Simulation summary

CH2C(O)CHCCH* → CH2CCHCCH* + O* on Mo(110) by harmonic transition-state theory on optB88-vdW//rev-vdW-DF2 (remark: the same calculation in rev-vdW-DF2 missed its lab check on barriers) -> log10 of the forward rate constant in s⁻¹ at 200 °C 5.2, log10 of the forward rate constant in s⁻¹ at 300 °C 6.6, log10 of the forward rate constant in s⁻¹ at 400 °C 7.6, base-10 logarithm of the per-site reverse rate constant in s⁻¹ at 300 °C and unit coverages -5.8
silicon (Si), (B_Si–F_i) defect complex, charge 0, atom: F with 2 Si at 1.74 to 1.77 Å, part of the defect by HSE06 ΔSCF on r²SCAN geometries (remark: such values missed their lab check, which had only other elements; one k-point can split like atoms by about 0.3 eV) -> F 1s core-level shift with respect to the fluorine interstitial in the +1 charge state -0.42 eV
bilayer-stepped, H-terminated 4H-SiC(000-1), band of the Si-H stretch of SiH3 bonded to Si (3 modes per cell) at the reacting site after the step SiH2(g) + H* → SiH3* (at a surface Si atom at a step's edge; with very narrow terraces), lateral cell size 2.6 nm² by PBEsol (remark: not checked against measurements; the product may have lower forms) -> infrared intensity I⊥ (per cell, field perpendicular to the surface plane) 38 km/mol
fcc Rh(111) – a-TiN – fcc Rh(111) junction, a-TiN melt-quenched and about 5 Å thick, lowest-energy of 3 small samples, listed bottom to top, close-packed rows parallel, both leads aligned by r²SCAN + Landauer transport (remark: this method missed its lab check on sharp joins of pure metals; a learned potential made the glass; the film has reacted with the leads) -> resistance–area product (RA) 3.27 fΩ m², mean electron reflectance 87.9 %, Landauer conductance per unit area 0.2687 ×10¹⁵ S/m²
amorphous Ga2O3, Ga atom (bonded to 4 O; 3.24 Å from the defect) at an O vacancy holding two H (charge 0; as two H on metals; the missing O was bonded to 3 Ga; nearest metals Ga at 1.8 Å, Ga at 1.8 Å, Ga at 2.5 Å, Ga at 3.1 Å and Ga at 3.5 Å) by HSE06 on r²SCAN geometries (remark: such values missed their lab check; a learned potential made the glass) -> C_Q(⁷¹Ga) 25.3 MHz
reaction SiF3(OSiH3)(g) + e⁻ → SiF2(OSiH3)⁺(g) + F⁻(g) + e⁻ by CCSD(T)//ωB97X-D3(BJ) (remark: not checked against measurements) -> Eth (thermochemical, 0 K) 11.61 eV
a Ge dangling bond (backed by three Ge) with N in place of the Ge near the interface of Al2O3 on Ge(001), 0.3 Å into the Ge from interface 1, the upper (001) face of Ge against Al2O3 by HSE06 (remark: one site in one model; shallow levels aren't counted) -> thermodynamically stable charge state with the Fermi level at the Ge valence band maximum 0.00 e, stable charge state at the Ge CBM -1 e
reaction CFBr2I(g) + e⁻ → CFBrI(g) + Br⁻(g) by B2GP-PLYP-D3(BJ)//ωB97X-D3(BJ) (remark: not checked against measurements) -> Eth (thermochemical, 0 K) -0.79 eV
the aqueous cleavage of the Ge-O bond of GeCl2(OH)-OGeH3 (a cluster model of GeO2) by HCl, 3 further explicit waters, etchant at 1 mol/L, its parts already together, associative path by ωB97M-V/C-PCM//B3LYP-D4 (remark: this method missed its lab check) -> ΔG of the reactant complex vs. separated reactants (25 °C) 16.9 kJ mol⁻¹, G(TS1) − G(separated reactants) for Ge–Cl formation at 25 °C 33.9 kJ mol⁻¹, Gibbs energy change from the separated reactants to the first intermediate (adduct) at 25 °C 31.3 kJ mol⁻¹, ΔG of the second intermediate vs. separated reactants (adduct, 25 °C) 20.6 kJ mol⁻¹, relative Gibbs energy of TS3 (Ge-O scission, 25 °C, separated reactants = 0) 34.0 kJ mol⁻¹, G(product complex) − G(separated reactants) at 25 °C 23.1 kJ mol⁻¹
β-Si3N4(0001) surface with 6.0 NH2 and 6.0 NH groups per nm², surface N atom (bonded to 2 H and Si, and to Ti of the adsorbate; donating an H bond to N; 0.1 Å above the adsorbate-free surface's top heavy atom) beside intact adsorbed Ti(OiPr)4, adsorbed at a surface density of 0.67 × 10¹⁴ per cm² by r²SCAN ΔSCF on r²SCAN+rVV10 geometries (remark: its lab check passed, but had no case like this) -> N 1s BE (vs. E_vac of the adsorbate-free surface, one-point calibration to experiment) 402.26 eV, N 1s binding energy shift relative to the substrate peak 1.84 eV, ΔBE_initial(N 1s) vs. substrate peak 1.21 eV, final-state (screening) contribution to the N 1s binding energy shift from the substrate line 0.63 eV
α-cristobalite SiO2(101) slab with single (Q3) silanols at a coverage of 4.9 nm⁻², C atom (in C2H2; bonded to H and C, and to O of the surface) of reacted C2H2 (turned into C2H3O (with OH from the slab, on Si)), adsorbed at a surface density of 0.61 × 10¹⁴ per cm² by PBEsol ΔSCF on r²SCAN+rVV10 geometries (remark: its lab check passed, but had no case like this; other products may be lower) -> C 1s BE (vs. E_vac of the adsorbate-free surface, one-point calibration to experiment) 292.12 eV
reaction TiF2(OH)(g) + e⁻ → TiF(OH)⁺(g) + F⁻(g) + e⁻ by B2GP-PLYP-D3(BJ)//ωB97X-D3(BJ) (remark: not checked against measurements) -> Eth (thermochemical, 0 K) 10.27 eV
gas-phase ion-pair formation e⁻ + SiF(OMe) → SiF⁺ + OCH3⁻ + e⁻ by ωB97M-V//ωB97X-D3(BJ) (remark: not checked against measurements) -> Eth (thermochemical, 0 K) 10.69 eV
amorphous In-Zn oxide (In:Zn = 5:1), O atom (neighbours In at 2.03 Å (which has 4 O), In at 2.15 Å (5 O), In at 2.26 Å (6 O); 2.08 Å from the defect) at an O vacancy holding one H (charge 0; as H on metal; the missing O was bonded to 3 In and 1 Zn; nearest metals Zn at 2.1 Å, In at 2.1 Å, In at 2.2 Å, In at 2.4 Å and In at 3.4 Å) by HSE06 on r²SCAN geometries (remark: not checked against measurements; a learned potential made the glass; it may ionize in a larger cell; this form is never the stable one in HSE06) -> isotropic ¹⁷O hyperfine constant a_iso -38.8 MHz, smallest-magnitude ¹⁷O A-tensor principal component -25.1 MHz, intermediate-magnitude ¹⁷O A-tensor principal component -25.4 MHz, ¹⁷O HFC tensor principal value of greatest magnitude -65.8 MHz
tetragonal niobium trialuminide (Al3Nb) in #139, Ni_Al center, Al(4d) site in the D0_22 phase by RPBE + defect scattering theory (remark: not checked against measurements; only the initial slope, as a whole at.% may add far less) -> Tr(Δρ0)/(3c) (c → 0) 114 μΩ cm per at.%
gaseous AlH2(OH), name: dihydrido(hydroxo)aluminium by PBE0-D3(BJ)//ωB97X-D3(BJ) (remark: not checked against measurements) -> vertical ionisation energy (VIE) 10.87 eV, adiabatic ionization potential 10.26 eV
monoclinic HZO (HfZrO4) in #7, Pt_Hf center, μ_tot(q = -1) = 1 μB, μ_tot(q = -2) = 0 μB, q = -1 in a metastable atomic configuration by HSE06 (remark: such barriers missed their lab check, and real ones can be far lower) -> ΔEb for electron capture, q = -1 (classical, from potential energy curves along the configuration coordinate) 0.91 eV, non-radiative electron-capture barrier by Marcus theory, starting from charge state -1 1.20 eV
clean GaN (10-10), neutral Ge atom on Ga's site, 1.32 nm² slab cell by r²SCAN+rVV10 (remark: the reference has a trapped carrier, so it depends on that one's depth) -> Bader charge of the Ge atom (in the top atomic layer) 1.47 e, Bader charge of the Ge atom (in the second atomic layer) 2.10 e, Bader charge of the Ge atom (in the third atomic layer) 2.05 e, Bader charge of the Ge atom (in the fourth atomic layer) 2.07 e, Bader charge of the Ge atom (in the sixth atomic layer) 2.07 e
Cl-terminated Ge(100)-(2×1), one Cl per dimer atom, etch step (*Ge)GeCl3 + Cl2(g) → *GeCl + GeCl4(g) (Cl2 breaking the last Ge-Ge back bond; once the site has reacted with 2 Cl2), lateral cell area of 1.28 nm² by r²SCAN+rVV10 (remark: not checked against measurements; includes the strain of a crowded layer) -> reaction energy from the separated reactants to the separated products -3.10 eV
the aqueous cleavage of the Si-N bond of Si(NH2)2(OH)-N(SiH3)2 (a cluster model of silicon nitride) by F⁻, 3 further explicit waters, etchant at 1 mol/L, associative path by ωB97M-V/C-PCM//B3LYP-D4 (remark: this method missed its lab check) -> ΔG of the reactant complex vs. separated reactants (25 °C) 19.4 kJ mol⁻¹, G(TS1) − G(separated reactants) for Si–F formation at 25 °C 49.7 kJ mol⁻¹, free energy ΔG of the reaction intermediate referenced to infinitely separated reactants (adduct, 25 °C) 35.5 kJ mol⁻¹, Gibbs free energy of TS2 (Si–N bond cleavage) relative to the separated reactants at 25 °C 83.0 kJ mol⁻¹, G(product complex) − G(separated reactants) at 25 °C 15.7 kJ mol⁻¹
Mg-substituted wurtzite ZnO (66.7% cation-site substitution), zero external stress, random alloy modelled by one Mg32Zn16O48 SQS by HSE06 on r²SCAN+rVV10 geometries (remark: this method missed its lab check) -> calculated band-gap energy (counting any defect levels) 4.1 eV
the gas-phase reaction Al(CH3CH(CH3)O)(CH3)2 + Si(OCH3)(OSiH3)3 → Al(CH3O)(CH3)2 + Si(OSiH3)3(OCH(CH3)2), second reactant: a molecular model of a methoxy group; surface modeled: silica by ωB97X-D3(BJ) -> distance between the Al and O atoms of the reacting bond in the first reactant 1.70 Å, MBO of the reacting Al–O bond in reactant 1 1.14, Al partial charge in the first reactant (Hirshfeld scheme) 0.61 e, R_Si–O (reacting bond in reactant 2) 1.62 Å, Mayer bond order (MBO) of the reactive Si–O bond in the second reactant 1.24, Si Hirshfeld charge (reaction site, second reactant) 0.6 e
wurtzite Al0.67Sc0.33N(0001) film sandwiched between Ti-terminated TiN(111) electrodes under short-circuit conditions, 8 cation planes thick, ordered alloy with zigzag chains of the rarer cation, rock-salt TiN strained to fit the film, abrupt single-domain model, with 1 N added for each outermost cation at its top interface, polarized toward the top interface, at the interface that the polarization points away from by r²SCAN+rVV10 (remark: not checked against measurements; the electrode is strained by up to 5.6%) -> vertical distance between the outermost film cations and the electrode's surface plane 2.46 Å, corrugation of the electrode plane nearest the film 0.08 Å, electrode Bader charge (half nearest the interface) 6.01 e/nm², average net charge on the film's outermost nitrogen atoms from Bader analysis -2.18 e, maximum vertical offset Δz of the film's N from its outermost cations (positive toward the electrode) 0.86 Å
short-circuited metal-ferroelectric-metal capacitor with (001)-oriented Pca21 ZrO2 and RuAl(110) electrodes, 8 cation planes thick, CsCl-type RuAl strained to fit the film, abrupt single-domain model, polarization counted from cubic fluorite, at the interface that the polarization points toward by r²SCAN+rVV10 (remark: not checked against measurements) -> areal density of O(film)–Al(electrode) contacts 3.8 per nm², length of the shortest contact between oxygen in the film and aluminum in the electrode 1.93 Å, mean contact distance between the film's oxygen and the electrode's aluminum atoms 1.96 Å, areal density of O(film)–Ru(electrode) contacts 6.3 per nm², length of the shortest contact between oxygen in the film and ruthenium in the electrode 2.11 Å, mean contact distance between the film's oxygen and the electrode's ruthenium atoms 2.23 Å
gas-phase reaction MoH2Cp2 + Si(O)(OSiH3)2 → MoH(OSiH(OSiH3)2)Cp2, second reactant: a molecular model of a silanone, which is an Si=O; surface modeled: silica by transition-state theory with Eckart tunneling on PW6B95-D3(BJ)//ωB97X-D3(BJ) (remark: not checked against measurements; overstated, as the saddle lies below the reactants) -> log10 of the high-pressure-limit rate constant (cm³ molecule⁻¹ s⁻¹) at 100 °C -10.6, log10 of the high-pressure-limit rate constant (cm³ molecule⁻¹ s⁻¹) at 200 °C -11.8, log10 of the high-pressure-limit rate constant (cm³ molecule⁻¹ s⁻¹) at 300 °C -12.5, log10 of the high-pressure-limit rate constant (cm³ molecule⁻¹ s⁻¹) at 400 °C -13.0
m-zirconia, C_O center, charge-state-specific ground-state geometry by HSE06 (remark: the supercell may bias an open shell's anisotropy; not checked against measurements) -> change in defect formation energy at -1.5% volumetric strain under hydrostatic deformation, charge state +3, Fermi level at the VBM -24 meV, change in defect formation energy at +1.5% volumetric strain under hydrostatic deformation, charge state +3, Fermi level at the VBM -36 meV, strain-induced shift in formation energy under -2% in-plane biaxial strain on (001), q = +3, EF = E_VBM -83 meV, strain-induced shift in formation energy under +2% in-plane biaxial strain on (001), q = +3, EF = E_VBM -165 meV, change in defect formation energy at -1% strain under uniaxial stress along [100], charge state +3, Fermi level at the VBM -59 meV, change in defect formation energy at +1% strain under uniaxial stress along [100], charge state +3, Fermi level at the VBM 45 meV
hexagonal YAl3 in #194, Y_i center by RPBE (remark: the same calculation in r2SCAN missed its lab check on diffusion in compounds; a lower path may exist) -> basal-plane migration energy 1.70 eV, sum of defect formation energy and basal-plane migration barrier, stoichiometric crystal at 300 °C 6.36 eV, migration barrier along c 1.43 eV, activation energy for diffusion along c (formation + migration), stoichiometric crystal at 300 °C 6.09 eV, activation energy for c-axis migration, measured from the lowest-lying metastable configuration on the path 0.65 eV
InGaZnO4 in a low-density amorphous state at 5.53 g/cm³, O atom (bonded to 1 In, 2 Ga and 1 Zn; 3.44 Å from the defect) at interstitial H (charge -1; as a hydroxyl; nearest metals In at 2.5 Å, Ga at 2.6 Å, In at 2.8 Å, In at 2.8 Å and Zn at 2.9 Å) by r2SCAN (remark: such values missed their lab check; a learned potential made the glass; it may ionize in a larger cell; metals trap two of the electrons, and in HSE06 such forms are almost never as stable as charge +1) -> ¹⁷O quadrupolar coupling constant C_Q 3.64 MHz, asymmetry parameter η of the electric field gradient tensor 0.17
aluminum nitride (AlN), Co_Al center, charge state -1, 3 unpaired electrons, free-carrier scattering neglected, defect concentration 1 × 10²⁰ cm⁻³, directionally averaged by PBEsol (partly with r²SCAN force constants) + T-matrix and Boltzmann transport (remark: the same calculation in r2SCAN missed its lab check on dopants that give free carriers; the defect's scattering is probably a little low; leaves out scattering by the defect's spin or reorientation) -> phonon thermal conductivity kph at 300 K for a Casimir length of 20 nm 27.9 W/mK, phonon thermal conductivity kph at 300 K for a Casimir length of 100 nm 57.1 W/mK, phonon thermal conductivity kph at 300 K for a Casimir length of 1000 nm 94.9 W/mK
gaseous Sn2(OiPr)2Cl2 in the saturated vapor over solid Sn2(OiPr)2Cl2, molecular solid, space group: P21/c, formula units per primitive cell: 2 by r²SCAN+rVV10//rev-vdW-DF2 (remark: the same calculation in rev-vdW-DF2 missed its lab check on differences between like compounds; melting and decomposition are ignored; the molecule's bonding changes as it leaves the crystal) -> vapour-phase mole fraction at the temperature where the vapour pressure reaches 1 Torr 1
amorphous In-Zn oxide (In:Zn = 1:5), Zn atom (bonded to 4 O; 1.91 Å from the defect) at an O vacancy (charge +2; the missing O was bonded to 4 Zn; nearest metals Zn at 1.9 Å, Zn at 2.0 Å, Zn at 2.1 Å, Zn at 2.5 Å and Zn at 2.9 Å) by r2SCAN (remark: not checked against measurements; a learned potential made the glass; without the cell's charged background, about 0.2 eV higher per unit of positive charge; with the core hole its sign may differ) -> Zn 1s XPS binding energy shift (initial-state approximation) referenced to the mean of all Zn sites in the defect-free film 0.32 eV, Zn 1s binding energy shift without final-state effects, relative to the same atom in the absence of the defect 0.06 eV
gas-phase dissociation LaCl2(NEtMe)⁻ → LaCl(NEtMe)⁻ + Cl by ωB97M-V//ωB97X-D3(BJ) (remark: not checked against measurements) -> dissociation energy at 0 K 5.44 eV